[HSE06@PBE] gallium aluminum selenide GaAlSe3 (space group Cm, No. 8): calculated min. direct gap = 1.659 eV